{"compound": "CaRh4Sb2", "space_group": "P4_2/mnm", "method": "DFT-r2SCAN", "nearest neighbours (Rh–Sb) [Å]": 2.61, "nearest neighbours (Ca–Sb) [Å]": 3.08}